Simulation summary

Compound & Space group & System & Functional & Remark & Result & lab value \\
\hline
Cd3Hg2S3Se2 & R3m & (11-20) surface, 4.3 Å film & PET-MAD-S 1.6 (machine-learned potential) & - & E_surf 0.28 J m⁻² & - \\
indium phosphide & - & (110)-oriented surface, film thickness 16.6 Å & HSE06@PBE & - & E_vac − E_CBM 3.91 eV & electron affinity = 4.38 eV (single crystal, (110) face, photoelectric threshold minus gap) \\
B2 MgRh & - & (110)-oriented surface, film thickness 6.5 Å & GGA-PBEsol & - & E_surf 1.80 J m⁻² & - \\
Sn4S5TeSe2 & Cm & - & r²SCAN & - & D_calc 4.906 g/cm³; mean nearest-neighbour distance 2.634 Å; lattice parameter a 13.06 Å; lattice constant b 7.614 Å; lattice constant c 7.578 Å; conventional unit-cell parameter β 124.2 deg & - \\
D019 yttrium trialuminide & P63/mmc & (0001)-oriented surface, film thickness 6.8 Å & GGA-PBE & - & DOS within ~0.2 eV of EF 0.476 states/eV per atom & - \\
CoCuAl2 & P4/mmm & (110)-oriented surface, film thickness 6.1 Å & MACE-MPA-0 (machine-learned potential) & - & E_surf 1.50 J m⁻² & - \\
SbTiNbO6 & P-1 & N_O center (site 4 of 6), 4.17% N doping & LDA & - & total spin moment per cell 1 Bohr magnetons; largest local spin magnetic moment μ_spin 0.675 Bohr magnetons & - \\
NbWS4 & P-6m2 & V_Nb× center, 24 atoms per supercell, pure elements as reference & optB88-vdW & doubtful: it includes the strain energy of another functional's geometry & defect formation enthalpy ΔHf 5.23 eV & - \\
C15 CaAl2 & Fd-3m & Si substituting for Al, 1 in 16 & LDA & doubtful: it includes the strain energy of another functional's geometry & substitution energy E_sub -0.13 eV & - \\
InAl2P3 & P3m1 & (11-20)-oriented surface, film thickness 8.0 Å & HSE06@PBE & - & ionization potential 6.03 eV & - \\
Bi2InSbTe3Se3 & - & Sb_Bi× center (next to 4 Se and 2 Te) in a sheet, 20 atoms per supercell, pure elements as reference & PBE+D3 & doubtful: it includes the strain energy of another functional's geometry & defect formation enthalpy ΔHf 0.37 eV & - \\
Zn4Si3GeN8 & P1 & - & GGA-PBE & - & CBM effective mass 0.29 m₀ & - \\